First-principles data

Task: estimate the r²SCAN ΔSCF on r²SCAN+rVV10 geometries result for a surface Ir atom (bonded to O and 9 Ir, and to Sn of the adsorbate; 1.1 Å below the adsorbate-free surface's top heavy atom) beside intact adsorbed SnCl4 on Ir(111)-(2×2) with 0.25 ML of O in fcc sites (adsorbate coverage of 0.98 per nm²) (remark: its lab check passed, but had no case like this; at best metastable, as a reacted form is lower).
Answer: BE(Ir 4f7/2) relative to the Fermi edge with single-line experimental calibration 60.82 eV, Ir 4f7/2 BE shift from the substrate signal 0.01 eV, initial-state contribution to the Ir 4f7/2 core-level shift relative to the substrate peak -0.16 eV and Ir 4f7/2 final-state shift vs. the substrate line 0.17 eV